r2SCAN gives Sn at the coincidence interface of Al(111) with Al2-terminated α-Al2O3(0001) (areal solute density 1/0.83 nm⁻², commensurate 3:1 surface cells, θ = 30°, ε(Al2O3) = 2.8%, 2.8%) (remark: not checked against measurements; an idealized interface, with no sites tried inside the Al2O3; the interface's composition is only metastable; the fracture surfaces are metastable; the host has moments that may be an artifact; the conductor would break within itself first) a surface segregation energy E_seg^surf relative to substitution in bulk Al, solute on the Al fracture surface (negative if bound) of -1.06 eV. rev-vdW-DF2 predicts that Al/Ir-terminated IrAl(110) with adsorbed Ir(CO)3 has a shortest adsorbate-to-substrate Ir–Al bond distance of 2.41 Å, a minimum Ir-Ir bond length between adsorbate and surface of 2.82 Å, a shortest adsorbate-to-substrate C–Ir bond distance of 2.06 Å, a maximum Ir-C bond length within the adsorbate of 2.07 Å and a maximum C-O bond length within the adsorbate of 1.18 Å. r2SCAN predicts that a Mo-on-Y substitution (Mo_Y) in rhombohedral YOF has a distance between Mo and its nearest neighbor O in the +3 charge state of 1.79 Å, a displacement of Mo from the lattice site in charge state +3 of 0.27 Å, a distance between Mo and its nearest neighbor O in the +2 charge state of 1.83 Å, a displacement of Mo from the lattice site in charge state +2 of 0.23 Å, a distance between Mo and its nearest neighbor O in the 0 charge state of 2.09 Å and a displacement of Mo from the lattice site in charge state 0 of 0.20 Å. transition-state theory on rev-vdW-DF2//r2SCAN+rVV10 gives the reaction Si-H* + PH2(tBu) → Si-PH(tBu)* + H2 (PH2(tBu) = (tert-butyl)phosphine) on Si(100)-(2×1), with one H on each dimer atom (1.18 nm² cell, gas at 10 Pa) (remark: this method missed its lab check on sticking probabilities; with estimated vibrations) a log10(r_net / s⁻¹) per site at 150 °C, competing reactions neglected of -17.6, a log10(r_net / s⁻¹) per site at 250 °C, competing reactions neglected of -14.2, a log10(r_net / s⁻¹) per site at 350 °C, competing reactions neglected of -11.9 and a log10(r_net / s⁻¹) per site at 450 °C, competing reactions neglected of -10.2. r2SCAN+rVV10 gives Al-doped rutile TiO2 with 2 Al replacing Ti and 1 O vacancy per 16 formula units (lowest-energy configuration found, (101) film under +2% biaxial strain, space group P1, ideal rutile axes) (remark: not checked against measurements; the rutile cell can't hold a distortion that may lower it; for one orientation of the dopants; undoped rutile TiO2 comes out much too soft; includes local shifts around the defects) a mean Ti polar displacement along the a axis of 0.019 Å, an average polar displacement of Ti along b of 0.024 Å and an average polar shift of Ti in the c direction of 0.039 Å. rev-vdW-DF2 gives CH2CCHCH(ads) → C2H2(ads) + CH2C(ads) on Ir(111) a C···C distance in the TS, breaking bond of 1.94 Å, a magnitude of the imaginary vibrational wavenumber at the saddle point, slab kept rigid of 578 cm^-1, a net atomic Bader charges summed over the adsorbate in the transition state of -0.47 e and a ΔZPE‡ (forward) of -0.08 eV. LAK on r2SCAN geometries predicts that heavily doped SiGe (F-43m) with 0.926% substitution of Si by In ([In] = 2.2×10²⁰ cm⁻³) (atomically ordered alloy, neutral dopants on a regular lattice, r2SCAN cell of the dopant-free crystal, SOC off) (remark: the same calculation in HSE06 missed its lab check) has a calculated hole-induced band gap change in the pristine host (jellium model, equal carrier density) of 0.004 eV, a m*_opt (undoped host + jellium, same hole concentration) of 0.305 m0 and an unscreened plasma frequency ħω_p (undoped host, same hole density, compensating jellium) of 0.991 eV. a mean-field microkinetic model on RPBE//rev-vdW-DF2 (worse than guessing on published processes) gives thermal ALD of Mo3Si on Si-terminated Mo3Si(110) from Mo(N(CH3)2)4, then SiH4, then H2 (doses: 10 Pa for 2 s then 100 Pa for 10 s then 100 Pa for 10 s, with 5 s purges) (remark: this model missed its lab check; growth from the precursor alone may be false; the model has no sink for the precursor's carbon, so any that stays limits growth; saturation is unsure, as dense layers rebuild the surface; no growth of Mo3Si; that may be false, as this functional puts deposition too far uphill) a net growth per cycle (GPC) of Mo at 400 °C of 0.00 atoms/nm² and a net growth per cycle (GPC) of Si at 400 °C of 0.00 atoms/nm². transition-state theory on HSE06-D3(BJ)//r2SCAN+rVV10 predicts that the reaction SiH3* + H* → SiH2* + H2(g) (elimination from an adsorbed fragment; the group's H leaves with the other site's H) at two bonded surface atoms (Ge-SiH3 and Ge-H) on otherwise H-terminated Si(110) (1.25 nm² surface cell) (remark: not checked against measurements; may be too high, as the path was followed without spin) has a log10 of the rate constant in s⁻¹ at 400 °C of -3.8, a log10 of the rate constant in s⁻¹ at 600 °C of 0.0, a log10 of the rate constant in s⁻¹ at 800 °C of 2.5 and a log10 of the rate constant in s⁻¹ at 1000 °C of 4.1. r2SCAN+rVV10 predicts that a free-standing (001) slab of tetragonal (P42/nmc) Hf0.5Zr0.5O2 with 6 cation layers (indexed with a = 3.6 Å, b = 3.6 Å, c = 5.2 Å, alternating Hf/Zr planes, -3% in-plane biaxial strain, unpassivated) (remark: the same calculation in HSE06 missed its lab check; the k-mesh can miss a band edge) has a bulk-referenced ionization potential (average of the two surfaces) of 8.19 eV. HISS gives a V_O complex with 2 N replacing 2 neighboring O, near the a-HfO2/a-InGa3Zn2O8 interface (at a depth of 0.2 Å in amorphous HfO2 from interface 1) (remark: one site in one model; shallow levels aren't counted; includes a wider rearrangement of the stack; the defect moves or rebonds away from this site; a nearby site is lower; a lower state of another sort isn't counted) a preferred charge state for a Fermi level at the valence band top of amorphous InGa3Zn2O8 of 4 e and a q at EF = E_CBM of amorphous InGa3Zn2O8 of 0.00 e. r2SCAN+rVV10 predicts that one Al atom on free-standing pristine monolayer 1H-MoS2, at 6% biaxial tension (at the transition state for passing through) has an out-of-plane distance from the centre plane of the sheet of 0.91 Å, an Al Bader charge of 2.26 e, a Hirshfeld atomic spin moment, Al of 0.06 Bohr magnetons, a net magnetic moment (spin) of 1 Bohr magnetons, a minimum Al–S distance of 2.14 Å and a minimum Al–Mo distance of 2.52 Å. PBE0-D3(BJ) gives the gas-phase reaction AlBr3 + NH3 → AlBr2(NH2) + HBr (remark: not checked against measurements) a ΔH_298K for the reaction of 55.5 kJ mol⁻¹ and a ΔrS(298 K, 1 bar) of 6 J/(mol K). r2SCAN predicts that a Zn atom (neighbours O at 1.89, 1.89 and 1.94 Å; nearest metal Zn at 2.94 Å; 2.18 Å from the defect) at an O vacancy (charge +1; the missing O was bonded to 1 In, 1 Ga and 1 Zn; nearest metals Ga at 2.0 Å, Zn at 2.2 Å, In at 2.3 Å, In at 2.9 Å and Zn at 3.2 Å) in amorphous In-Ga-Zn oxide (In:Ga:Zn = 2:1:3) (remark: a learned potential made the glass; this form is never the stable one in HSE06) has a spin-up minus spin-down s-electron count in the atomic PAW sphere of 0.004 electrons, a p spin population ρp inside the atom's PAW sphere of 0.010 electrons and a d contribution to the atomic spin moment inside the PAW sphere of 0.009 electrons. ωB97X-D3(BJ) predicts that gaseous Al(iPr) (name: isopropylaluminium) has an E_ZPE of 2.502 eV. HSE06 (partly with r2SCAN force constants) + T-matrix and Boltzmann transport predicts that a manganese atom occupying a carbon lattice site in zincblende SiC (charge +1, 2 unpaired electrons, Mn relaxed off the site, like an interstitial beside a vacancy, no free-carrier scattering, 1e20 defects/cm³) (remark: the same calculation in r2SCAN missed its lab check on dopants that give free carriers; the defect's scattering is probably a little low; leaves out scattering by the defect's spin or reorientation; may not be converged in the phonon mesh; from a small supercell, whose images affect the defect strongly) has a lattice contribution to thermal conductivity at 300 K including boundary scattering with Lb = 20 nm of 26.5 W/(m·K), a lattice contribution to thermal conductivity at 300 K including boundary scattering with Lb = 100 nm of 50.3 W/(m·K) and a lattice contribution to thermal conductivity at 300 K including boundary scattering with Lb = 1000 nm of 78.5 W/(m·K).